Within PBE+D3(BJ), NiAs-type molybdenum mononitride [#194] (remark: doubtful: the k-mesh, or the interpolation on it, may be too coarse) is found to have an average DOS within approximately ±0.2 eV of the Fermi level of 0.474 states/eV per atom.
Within r²SCAN+rVV10, YZrPt4 [#216] (15 GPa) is found to have an average DOS within approximately ±0.2 eV of the Fermi level of 0.554 states/eV per atom.
Within PBEsol, Pt2GeSi2 [I4/mmm] is found to have an average DOS within approximately ±0.2 eV of the Fermi level of 0.255 states/eV per atom.
AlB3N3As [#156] was studied in r²SCAN+rVV10, where its average DOS within approximately ±0.2 eV of the Fermi level equals 0.106 states/eV per atom.
Within PBE, a sheet of HfTiSe2Te2 (with the lattice vectors of HfZrSe2Te2) (remark: doubtful) is found to have an average DOS within approximately ±0.2 eV of the Fermi level of 0.239 states/eV per atom.
rock-salt TiN [Fm-3m] (+1.5% biaxial strain in the (001) plane) was studied in r²SCAN+rVV10, where its average DOS within approximately ±0.2 eV of the Fermi level equals 0.419 states/eV per atom, its average Fermi velocity equals 7.126 10⁵ m/s, its elastic strain energy equals 8.682 meV atom⁻¹ and its average of the two in-plane principal stresses (tension taken as positive) equals 9.656 GPa.
AgAu2Sn [#25] was studied in PBEsol, where its average DOS within approximately ±0.2 eV of the Fermi level equals 0.283 states/eV per atom.
R8 germanium [#148] (under biaxial strain of +1% in the (0001) plane) was studied in PBEsol, where its average DOS within approximately ±0.2 eV of the Fermi level equals 0.152 states/eV per atom.
Within LDA, CrFeCl4 [#8] is found to have an average DOS within approximately ±0.2 eV of the Fermi level of 0.676 states/eV per atom, a spin polarisation in the vicinity of the Fermi level of -43.19 % and a largest local magnetic moment (spin contribution) of 3.412 μB.
Within r2SCAN, PdPt2NiSi4 [#6] is found to have an average DOS within approximately ±0.2 eV of the Fermi level of 0.259 states/eV per atom.
Within r2SCAN, tantalum nitride [#194] is found to have an average DOS within approximately ±0.2 eV of the Fermi level of 0.143 states/eV per atom, a Hill shear modulus of 235.1 GPa, a Hill-averaged Young's modulus of 579.0 GPa, a single-crystal elastic constant C11 of 686.3 GPa, a single-crystal elastic constant C12 of 240.7 GPa and a single-crystal elastic constant C13 of 173.2 GPa. As measured, TaN (hexagonal) has a Young's modulus of 590 GPa.
Within PBEsol, TiVSi4 [#38] ((001) in-plane biaxial strain of +3.6%, no out-of-plane cell relaxation) is found to have an average DOS within approximately ±0.2 eV of the Fermi level of 0.558 states/eV per atom, an elastic strain energy of 40.35 meV atom⁻¹ and an average of the two in-plane principal stresses (tension taken as positive) of 12.47 GPa.
Within r2SCAN, Co2PtNiSi4 [#6] is found to have an average DOS within approximately ±0.2 eV of the Fermi level of 0.214 states/eV per atom.
SiSn [#8] (under biaxial strain of +2% in the (010) plane) was studied in PBE, where its average DOS within approximately ±0.2 eV of the Fermi level equals 0.077 states/eV per atom, its elastic strain energy equals 7.737 meV atom⁻¹ and its average of the two in-plane principal stresses (tension taken as positive) equals 2.075 GPa.
Co2NiCu [Pmm2] (-3.6% biaxial strain in the (001) plane, other dimensions held) was studied in PBEsol, where its average DOS within approximately ±0.2 eV of the Fermi level equals 1.003 states/eV per atom, its average Fermi velocity equals 2.583 10⁵ m/s, its spin polarisation in the vicinity of the Fermi level equals -68.04 %, its largest local magnetic moment (spin contribution) equals 1.514 μB, its elastic strain energy equals 47.01 meV atom⁻¹ and its average of the two in-plane principal stresses (tension taken as positive) equals -21.38 GPa.
shandite-type Ni3Sn2S2 [#166] (under biaxial strain of +2% in the (11-20) plane) was studied in vdW-DF2, where its average DOS within approximately ±0.2 eV of the Fermi level equals 0.458 states/eV per atom, its elastic strain energy equals 3.096 meV atom⁻¹ and its average of the two in-plane principal stresses (tension taken as positive) equals 1.204 GPa.
CrMnP2S6 [#5] was studied in LDA (remark: doubtful: the average over energy may be far from the value at the Fermi level itself, and can even change the other way), where its average DOS within approximately ±0.2 eV of the Fermi level equals 0.224 states/eV per atom and its spin polarisation in the vicinity of the Fermi level equals -90.78 %.
Within PBEsol, Pd2GeSi [#31] (+1.5% strain applied along the [001] axis) is found to have an average DOS within approximately ±0.2 eV of the Fermi level of 0.267 states/eV per atom, an elastic strain energy of 0.863 meV atom⁻¹ and a uniaxial stress (+ tensile, − compressive) of 1.500 GPa.
W2Mo2Ru3Rh [#6] (-3.6% strain applied along the [100] axis) was studied in r2SCAN, where its average DOS within approximately ±0.2 eV of the Fermi level equals 0.770 states/eV per atom, its elastic strain energy equals 19.39 meV atom⁻¹ and its uniaxial stress (+ tensile, − compressive) equals -10.67 GPa.
WMoSe6 [#38] was studied in RPBE, where its average DOS within approximately ±0.2 eV of the Fermi level equals 0.537 states/eV per atom.
Within PBE, WMo [Cmme] (+1% biaxial strain in the (010) plane) is found to have an average DOS within approximately ±0.2 eV of the Fermi level of 0.564 states/eV per atom, an average Fermi velocity of 7.114 10⁵ m/s, an elastic strain energy of 4.568 meV atom⁻¹ and an average of the two in-plane principal stresses (tension taken as positive) of 4.467 GPa.
Ta2Nb4C3 [C2/m] (C2/m order with 44% unlike pairs) was studied in LDA, where its average DOS within approximately ±0.2 eV of the Fermi level equals 0.382 states/eV per atom and its total energy minus that of the C2/m configuration in which 50% of pairs are unlike equals 0.060 meV atom⁻¹.
Within PBEsol, RuMnPtNi [#47] is found to have an average DOS within approximately ±0.2 eV of the Fermi level of 1.094 states/eV per atom, an average Fermi velocity of 3.073 10⁵ m/s, a spin polarisation in the vicinity of the Fermi level of 33.32 % and a largest local magnetic moment (spin contribution) of 2.769 μB.
Ta3Nb2C5 [#166] (under biaxial strain of +1% in the (0001) plane) was studied in r2SCAN, where its average DOS within approximately ±0.2 eV of the Fermi level equals 0.344 states/eV per atom, its elastic strain energy equals 4.279 meV atom⁻¹ and its average of the two in-plane principal stresses (tension taken as positive) equals 6.132 GPa.
Within vdW-DF-C09, Ti2Mo2CN [#44] (under biaxial strain of +1.6% in the (100) plane) is found to have an average DOS within approximately ±0.2 eV of the Fermi level of 0.730 states/eV per atom.
zirconium dihydride [#225] (with the lattice vectors of TiH2) was studied in PBEsol, where its average DOS within approximately ±0.2 eV of the Fermi level equals 0.360 states/eV per atom, its average Fermi velocity equals 3.141 10⁵ m/s, its single-crystal elastic constant C11 equals 232.9 GPa, its single-crystal elastic constant C12 equals 411.4 GPa and its single-crystal elastic constant C44 equals -85.96 GPa.
B2 PdAl (10 GPa) was studied in LDA, where its average DOS within approximately ±0.2 eV of the Fermi level equals 0.306 states/eV per atom and its average Fermi velocity equals 10.04 10⁵ m/s.
In2NAs [#160] was studied in LAK, where its average DOS within approximately ±0.2 eV of the Fermi level equals 0.091 states/eV per atom.
WMoO4 [#65] was studied in PBE, where its average DOS within approximately ±0.2 eV of the Fermi level equals 0.291 states/eV per atom.
PtCuAl2 [#10] was studied in r2SCAN, where its average DOS within approximately ±0.2 eV of the Fermi level equals 0.297 states/eV per atom and its average Fermi velocity equals 7.992 10⁵ m/s.
Within PBEsol, FeCoPdNi [#47] is found to have an average DOS within approximately ±0.2 eV of the Fermi level of 0.766 states/eV per atom, an average Fermi velocity of 3.521 10⁵ m/s, a spin polarisation in the vicinity of the Fermi level of -60.27 % and a largest local magnetic moment (spin contribution) of 2.895 μB.
Hf4C3N [Cmmm] was studied in TPSS, where its average DOS within approximately ±0.2 eV of the Fermi level equals 0.162 states/eV per atom.